DFT results

crystal; space group; theory; result
CrTiN2; R-3m; r2SCAN+U; ΔHf -1.12 eV/atom
(02-21)-oriented Zn2Fe3CrO8 surface; R-3m; r2SCAN+U; surface energy 1.64 J/m^2
TmZr5; P-62m; DFT (r2SCAN); "electrical resistivity of a square nanowire 8 nm wide at 300 K (r2SCAN, with any SOC correction) 68.5 μΩ·cm; Drude relaxation time at 300 K (r2SCAN, with any spin-orbit correction) 10.1 fs; ρph(77 K) from Ziman's formula (r2SCAN, with any SOC correction) 8.85 μΩ·cm; Drude plasma energy at the r2SCAN level, with any correction for the spin-orbit interaction 3.13 eV; r2SCAN phonon-limited temperature coefficient of resistivity α at 300 K with any correction for spin-orbit coupling 0.353 % per K; ratio of the resistivity along the least conductive direction to that along the most conductive 1.35"
Ge4SiSe6; Cc; a photodiode's simulation (drift-diffusion, with HSE06's gap and AMSET on r2SCAN's bands); "photodiode f_3dB 4.06 GHz; bandwidth-efficiency product 4.06 GHz; J_sat 653.5 A/cm²"